DFT (LDA) predicts that the (110) facet of Pb₂TeS in P4/mmm, #123 (9.4 Å thick film) (remark: doubtful: it includes the strain energy of another functional's geometry) has a surface energy of 0.31 J/m2.
PET-OMAD-S (machine-learned potential) predicts that the (110) facet of B2 ScRu in Pm3̄m, #221 (13.4 Å thick film) has a surface energy of 2.02 J/m2.
DFT-PBEsol gives the (110) facet of zircon-type yttrium arsenate in I4₁/amd, #141 (5.0 Å thick film) a surface energy of 0.85 J/m2.
DFT-PBE predicts that the (11-20) surface of InGaPSb in R3m (6.4 Å film) has a surface energy of 0.33 J/m2.